DFT results

r2SCAN run on Ga3CoZr4 (space group Pmm2) finished: formation energy per atom = -0.6 eV/atom
r2SCAN+rVV10 run on Rb2SrUTe4 (space group P2/m) finished: formation energy per atom = -1.4 eV/atom
r2SCAN run on LaAuGe (space group P-6m2) finished: formation energy per atom = -0.9 eV/atom
r2SCAN run on Ru6Hf2C (space group Fm-3m) finished: formation energy per atom = -0.4 eV/atom
r2SCAN run on PrNdPm2N4 (space group P2/m) finished: formation energy per atom = -1.6 eV/atom
r2SCAN+rVV10 run on CuNiC4N4 (space group Cmcm) finished: formation energy per atom = 0.4 eV/atom
r2SCAN+U run on CeNa3I4Br2 (space group C2) finished: formation energy per atom = -1.7 eV/atom
r2SCAN run on CoSc2Si2 (space group Pbam) finished: formation energy per atom = -0.7 eV/atom
r2SCAN run on Pd16B3 (space group C2/c) finished: formation energy per atom = -0.2 eV/atom
r2SCAN run on MgCoAl3 (space group Pnma) finished: formation energy per atom = -0.2 eV/atom
r2SCAN run on NpBeBaS4 (space group P2_1/m) finished: formation energy per atom = -1.8 eV/atom
r2SCAN run on BaSr2RhO6 (space group P21/c) finished: formation energy per atom = -2.1 eV/atom
r2SCAN run on NaAuH2 (space group R-3m) finished: formation energy per atom = -0.2 eV/atom
r2SCAN run on GdFrO2 (space group P6_3/mmc) finished: formation energy per atom = -2.7 eV/atom
r2SCAN+U run on CuBiAg2F8 (space group P-1) finished: formation energy per atom = -1.8 eV/atom
r2SCAN+U run on CoMg14CuO16 (space group Pmmm) finished: formation energy per atom = -2.8 eV/atom